| Compound | Space group | System | Theory | Energy relative to the unstrained structure [meV atom⁻¹] | Average in-plane stress (tensile positive) [GPa] |
|---|---|---|---|---|---|
| ordered Sn0.5Ge0.25Si0.25O2 | Pm | (001) biaxial strain, ε_∥ = +1.5%, ε_⊥ = 0 | rigid-ion Morse (force field) | 7.680 | 7.629 |